formula, system, theory, remark, result
N2H4* + Cl* → NH2NH* + HCl* on Mo(110) (8.9 Cl/nm² precoverage), A = 1.12 nm², harmonic transition-state theory on rev-vdW-DF2, "this method missed its lab check on clean surfaces' barriers; the layer rearranges into a higher form than its reference, and a lower one may exist; the barrier may be too high, as the path starts above the reactants' lowest state", "lg(kf/s⁻¹) at 200 °C, site-normalised, unit coverages 7.2; lg(kf/s⁻¹) at 300 °C, site-normalised, unit coverages 8.5; lg(kf/s⁻¹) at 400 °C, site-normalised, unit coverages 9.4; common logarithm of the rate constant of the back reaction in s⁻¹ per site, at 300 °C and unit coverages 6.2"
a free-standing (100) film of 6 cation layers cut from polar orthorhombic (Pca21) ZrO2, "polar axis c, with 2 HF taken up on each face per 26 Å² cell", r2SCAN+rVV10, not checked against measurements, average bond length of surface F bonded to 1 cation 1.98 angstrom; mean q_Bader of surface F bound to 1 cation -0.74 e; mean cation–F bond length for 2-coordinate F at the surface 2.14 angstrom; average Bader charge of surface F_2c -0.78 e; mean cation–O bond length for 3-coordinate O at the surface 2.14 angstrom; average Bader charge of surface O_3c -1.34 e
clean (110)-oriented NiAl surface, "Si atom (in Cl3Si; bonded to 3 Cl, and to Ni of the surface) of reacted SiCl4 (split into Cl3Si (on Al and Ni) and Cl (on Al and Ni)), surface concentration Γ = 1.08 nm⁻²", r2SCAN ΔSCF on r2SCAN+rVV10 geometries, not checked against measurements; other products may be lower, "Si 2p3/2 binding energy shift relative to Si bonded to 4 Cl in gas-phase SiCl4, with the work function of the adsorbate-free surface added -3.75 eV; initial-state Si 2p3/2 CLS vs Si bonded to 4 Cl in SiCl4(g), after adding Φ of the adsorbate-free surface -0.96 eV; screening contribution to the Si 2p3/2 binding energy shift with respect to Si bound to 4 Cl in gaseous SiCl4, with the work function of the adsorbate-free surface added -2.79 eV"
gas-phase dissociative electron attachment e⁻ + AlMe2(SiCl3) → AlMe2⁻ + SiCl3, -, B2GP-PLYP-D3(BJ)//ωB97X-D3(BJ), not checked against measurements, minimum energy thermochemically required for the reaction at 0 K 2.37 eV